With DFT-HSE06, we obtain for Mg incorporated on the B sublattice complexed with a N vacancy defect (Mg<sub>B</sub>–v<sub>N</sub>) in cubic BN (charge +1, spin 1/2, about C3v symmetry, nucleus: B with 3 N at 1.48 to 1.49 Å, with the most spin, mean of 3 alike) (remark: in a test radical the isotropic part was over 25% off the all-electron value) a principal ¹¹B hyperfine value (smallest in size) of -2.90 MHz, a principal ¹¹B hyperfine value (middle in size) of -3.04 MHz, a principal ¹¹B hyperfine value (largest in size) of 27.5 MHz and a core-polarization part of the isotropic ¹¹B hyperfine coupling of -12.1 MHz.